{"formula": "yttrium cadmium oxide Y2CdO4", "sg": "Fd-3m, cubic", "xc": "PBE", "enthalpy of formation [eV atom⁻¹]": -2.79}
{"formula": "TiMnH4", "sg": "P4/mmm", "xc": "r2SCAN", "enthalpy of formation [eV atom⁻¹]": -0.29}
{"formula": "intermetallic LaPdBi", "sg": "P6_3mc, hexagonal", "xc": "r2SCAN+rVV10", "enthalpy of formation [eV atom⁻¹]": -1.05}
{"formula": "VOBr2", "sg": "Imm2", "xc": "HSE06+D3", "enthalpy of formation [eV atom⁻¹]": -1.58}
{"formula": "erbium osmium silicide Er3OsSi2", "sg": "P6_3/mcm, hexagonal", "xc": "r2SCAN", "enthalpy of formation [eV atom⁻¹]": -0.56}
{"formula": "sodium cadmium sulfide Na8Cd3S7", "sg": "Cm, monoclinic", "xc": "r2SCAN", "enthalpy of formation [eV atom⁻¹]": -1.07}
{"formula": "intermetallic PrZn2", "sg": "P6/mmm, hexagonal", "xc": "PBE", "enthalpy of formation [eV atom⁻¹]": -0.34}
{"formula": "BCl3", "sg": "P63/m", "case": "no spin", "xc": "r2SCAN+rVV10", "enthalpy of formation [eV atom⁻¹]": -1.17}